Computed values

Compound	Symmetry	Case	Theory	Remark	Result
wurtzite AlN	P63mc	Si on Al's site next to a vacancy of N, charge -1, spin 1/2, about Cs symmetry	r2SCAN on HSE06 geometries	-	total spin population on the Al atoms 0.63 electrons; total spin population on the N atoms 0.29 electrons; total spin population on the Si atoms 0.08 electrons
alpha-Al2O3	R-3c	C on Al's site next to Zn on Al's site, charge +3, spin 3/2, about C3 symmetry	r2SCAN on HSE06 geometries	a state with opposed spins is lower; the ground state is unsure	total spin population on the Al atoms -0.04 electrons; total spin population on the C atoms 0.00 electrons; total spin population on the O atoms 3.04 electrons; total spin population on the Zn atoms 0.00 electrons